[r²SCAN+rVV10 shifted to the HSE06 gap] Li₂Cu₂Br₅ in No. 2: RI at 589 nm = 1.24
[r²SCAN+rVV10 shifted to the HSE06 gap] CsLaFeS3 in P21/m: index of refraction at 589 nm along a principal axis tilted 32° from a = 1.98, n (λ = 589 nm, E at 45° to b) = 2.21, refractive index at 589 nm in another direction 45° from the b axis = 2.84
[r²SCAN shifted to the HSE06 gap] Ca₅TaN₄F₂ in No. 38: refractive index along the a axis at 589 nm = 0.87, refractive index along the b axis at 589 nm = 2.22, nc(589 nm) = 2.20
[r²SCAN+rVV10 shifted to the HSE06 gap] Cs₈Br₄Cl₃ in No. 12: refractive index along the b axis at 589 nm = 1.40, n(589 nm) for E ⊥ bc = 1.41, nc(589 nm) = 1.44
[r²SCAN+U shifted to the HSE06 gap] Li₃CrV₄O₈ in No. 12: RI at 589 nm = 1.43
[r²SCAN+U shifted to the HSE06 gap] Tl2CuCo3F12 in P1: RI at 589 nm = 1.40
[r²SCAN+rVV10 shifted to the HSE06 gap] Cs₂Au₂PaTe₄ in No. 12: refractive index (589 nm, 40° from c) = 2.60
[r²SCAN+U shifted to the HSE06 gap] BaYMnO₄ in No. 62: RI at 589 nm = 2.14
[r²SCAN+rVV10 shifted to the HSE06 gap] NiC₈H₁₂S₄ in No. 2: RI at 589 nm = 1.47
[r²SCAN shifted to the HSE06 gap] Eu₂Nb₂O₇ in No. 12: RI at 589 nm = 0.80, absorption coefficient at 589 nm from direct transitions = 4.7 per μm
[r²SCAN+U+rVV10 shifted to the HSE06 gap] TlFe₂AuCl₈ in No. 2: refractive index (589 nm, 30° from c) = 2.05, refractive index (589 nm, 60° from c) = 2.14
[r²SCAN shifted to the HSE06 gap] MgRhAsO₆ in No. 163: RI at 589 nm (polarization ⊥ c) = 1.16, nc(589 nm) = 2.53
[r²SCAN+rVV10 shifted to the HSE06 gap] Cs3Sr2NpSe6 in C2/m: refractive index (589 nm, 35° from c) = 2.45, index of refraction at 589 nm along a principal axis tilted 52° from a = 2.55, refractive index along the b axis at 589 nm = 3.03
[r²SCAN+U+rVV10 shifted to the HSE06 gap] Cs₂Hg₂NiBr₈ in No. 12: refractive index along the b axis at 589 nm = 1.90, refractive index (589 nm, 18° from c) = 1.92, index of refraction at 589 nm along a principal axis tilted 35° from a = 2.14
[r²SCAN+rVV10 shifted to the HSE06 gap] C₂₆H₆F₄N₄S₄ in No. 2: RI at 589 nm = 1.24
[r²SCAN+rVV10 shifted to the HSE06 gap] C₁₀H₄Cl₂N₄S₄ in No. 14: RI at 589 nm = 3.46
[r²SCAN shifted to the HSE06 gap] Ba2AgUO6 in C2/m: RI at 589 nm = 1.44
[r²SCAN shifted to the HSE06 gap] Na₃PuV₂S₆ in No. 12: RI at 589 nm = 1.28
[r²SCAN+rVV10 shifted to the HSE06 gap] Li₂Cu₂PaTe₄ in No. 12: refractive index along the b axis at 589 nm = 3.33, refractive index n for 589 nm light polarised almost normal to the a–b plane = 3.34, index of refraction at 589 nm along a principal axis tilted 3° from a = 4.09
[r²SCAN+rVV10 shifted to the HSE06 gap] CuI₂Br₄ in No. 1: RI at 589 nm = 2.93
[r²SCAN shifted to the HSE06 gap] BiTiTeO₆ in No. 163: RI at 589 nm = 1.85
[r²SCAN shifted to the HSE06 gap] Cu₂C₂N₃H₂Br₂ in No. 15: RI at 589 nm = 1.27
[r²SCAN+rVV10 shifted to the HSE06 gap] Li₂CeSnCl₈ in No. 2: RI at 589 nm = 1.24, absorption coefficient at 589 nm from direct transitions = 5.0 per μm
[r²SCAN shifted to the HSE06 gap] RaF₄ in No. 166: RI at 589 nm (polarization ⊥ c) = 1.53, nc(589 nm) = 3.92